Task: estimate the DFT-PBE result for the point defect H_i⁰ in TaW2 [Fmmm] (W-rich environment, 36 atoms per supercell).
Answer: E_f 0.2 eV

Task: estimate the SevenNet-l3i5 (machine-learned potential) result for the point defect V_N⁰ (site 4 of 4) in GeSi2N4 [P21/m] (vs. pure elements, 28 atoms/cell).
Answer: E_f 2.7 eV

Q: What does rVV10 give for the point defect V_Se⁰ (site 1 of 5) in W2Mo2S3Se5 [P3m1] (vs. pure elements, 36 atoms/cell)?
A: The E_f is 2.6 eV.

Task: estimate the DFT-PBE result for the point defect V_N⁰ (next to 1 Ge and 2 Si) in GeSi5N8 [I-4] (vs. pure elements, 28 atoms/cell).
Answer: E_f 3.9 eV

Q: What does DFT-r2SCAN give for a neutral B interstitial in Li [Fm-3m] (36-atom cell, from the pure elements)?
A: The E_f is 1.8 eV.

Q: What does DFT-r2SCAN give for the point defect V_Mg⁰ (site 2 of 3) in Mg3CdZn4O8 [Pm] (vs. pure elements, 32 atoms/cell) (remark: doubtful: it includes the strain energy of another functional's geometry)?
A: The E_f is 8.7 eV.

Q: What does DFT-PBEsol give for the point defect H_i⁰ in MnFe3 [P4/mmm] (Mn-rich chemical potentials, 32 atoms per supercell, biaxial ε∥ = +1% in (001)) (remark: doubtful)?
A: The E_f is -0.2 eV.

Q: What does AM05 give for a neutral Be-on-Ag antisite in BeAgGaS3 [P-1] (36-atom cell, from the pure elements) (remark: doubtful: it includes the strain energy of another functional's geometry)?
A: The E_f is -0.4 eV.

Q: What does PET-OMAD-S+D3(BJ) (machine-learned potential) give for the point defect V_Te⁰ (site 2 of 6) in BiSb3Te6 [Cm] (vs. pure elements, 30 atoms/cell)?
A: The E_f is 1.5 eV.

Q: What does DFT-PBEsol give for the point defect Ge_Si⁰ in Ge2SiN4 [Cc] (vs. pure elements, 28 atoms/cell)?
A: The E_f is 2.3 eV.

Q: What does MACE-MPA-0 (machine-learned potential) give for the point defect V_O⁰ in lithium cuprate (Li2CuO2) [Immm] (vs. pure elements, 25 atoms/cell)?
A: The E_f is 2.9 eV.

Task: estimate the vdW-DF-C09 result for a neutral H interstitial in Li2PdH4 [I4/mmm] (28-atom cell, from the pure elements) (remark: doubtful: it includes the strain energy of another functional's geometry).
Answer: E_f 1.0 eV

Task: estimate the MACE-MPA-0 (machine-learned potential) result for the point defect Hf_i⁰ in lithium hexafluorohafnate (Li2HfF6) [P-31m] (vs. pure elements, 27 atoms/cell).
Answer: E_f 5.8 eV

Q: What does DFT-PBE give for the point defect V_Ge⁰ in Mg2SnGeO6 [R3] (vs. pure elements, 40 atoms/cell) (remark: doubtful: it includes the strain energy of another functional's geometry)?
A: The E_f is 10.6 eV.

Q: What does DFT-PBE give for the point defect V_Li⁰ in lithium indium oxide (LiInO2) [I41/amd] (32-atom supercell at +1.2% equibiaxial strain parallel to (001), pure elements as reservoirs) (remark: doubtful: it includes the strain energy of another functional's geometry)?
A: The E_f is 4.6 eV.

Task: estimate the DFT-PBEsol result for a neutral Ga-on-In antisite (site 1 of 2) in In4AlGaP4As2 [P2] (24-atom cell, from the pure elements).
Answer: E_f -0.3 eV